DFT results

## gaseous RhMeF, name: fluoro(methyl)rhodium
ωB97M-V//ωB97X-D3(BJ) results
remark: not checked against measurements
VIE: 9.07 eV
adiabatic ionisation energy: 8.95 eV
vertical electron affinity EA_v: 1.30 eV
adiabatic electron affinity Eea: 2.02 eV
vertical detachment energy of the anion: 2.39 eV

## gaseous ZrF4(SMe2), name: (dimethyl sulfide)tetrafluorozirconium
PBE0-D3(BJ)//ωB97X-D3(BJ) results
remark: not checked against measurements
VIE: 10.05 eV
adiabatic ionization energy (cation is a weakly bound complex of fragments): 8.86 eV
AEA to a weakly bound anionic complex of fragments: 0.58 eV
VDE (anion optimizes to a loose complex of fragments): 4.07 eV

## gaseous GaCl3(OMe2), name: trichloro(dimethyl ether)gallium
PBE0-D3(BJ)//ωB97X-D3(BJ) results
remark: not checked against measurements
VIE: 10.56 eV
adiabatic ionisation energy: 10.00 eV
AEA to a weakly bound anionic complex of fragments: 1.21 eV
VDE (anion optimizes to a loose complex of fragments): 3.42 eV

## gaseous B(NMe2), name: (dimethylamido)boron
CCSD(T)//ωB97X-D3(BJ) results
VIE: 8.53 eV

## gaseous AlF(NH2), name: amidofluoroaluminium
r²SCAN-D4//ωB97X-D3(BJ) results
remark: not checked against measurements
VIE: 8.67 eV
adiabatic ionisation energy: 7.73 eV
vertical electron affinity EA_v: 0.99 eV
adiabatic electron affinity Eea: 1.26 eV
vertical detachment energy of the anion: 1.54 eV

## gaseous AsH2(iPr), name: isopropylarsine
B2GP-PLYP-D3(BJ)//ωB97X-D3(BJ) results
VIE: 9.19 eV
adiabatic ionisation energy: 8.59 eV

## gaseous TeCl3, name: tellurium trichloride
B2GP-PLYP-D3(BJ)//ωB97X-D3(BJ) results
remark: not checked against measurements
VIE: 9.21 eV
adiabatic ionisation energy: 7.79 eV
vertical electron affinity EA_v: 2.96 eV
vertical detachment energy of the anion: 3.88 eV

## gaseous AlFBr, name: bromofluoroaluminium
ωB97M-V//ωB97X-D3(BJ) results
remark: not checked against measurements
VIE: 8.84 eV
vertical electron affinity EA_v: 1.91 eV
adiabatic electron affinity Eea: 2.39 eV
vertical detachment energy of the anion: 2.83 eV